DFT results

bare alpha-Al₂O₃ (0001), surface Al atom (bonded to 5 O; 1.5 Å below the adsorbate-free surface's top heavy atom) beside intact adsorbed dicobalt hexacarbonyl tert-butylacetylene, at a coverage of 0.73/nm²; r²SCAN on r²SCAN+rVV10 geometries (remark: a bond of the surface opens); ground-state q_Bader(Al): 2.50 e; net Bader charge of the core-ionized aluminum atom, core-hole charge included: 2.96 e
bare Al(111), surface Al atom (bonded to 9 Al, and to W of the adsorbate; level with the adsorbate-free surface's top heavy atom) beside intact adsorbed WF6, coverage 0.91 per nm²; r²SCAN on r²SCAN+rVV10 geometries (remark: partly dissociated, with a bond stretched by over 18%; at best metastable, as a reacted form is lower); ground-state q_Bader(Al): 0.19 e; net Bader charge of the core-ionized aluminum atom, core-hole charge included: -1.43 e